Simulation summary

1. Y4Hf3ZrAs4 in C2/m: r2SCAN meta-GGA mean bond length between the As site and its 9 nearest neighbours 2.951 angstrom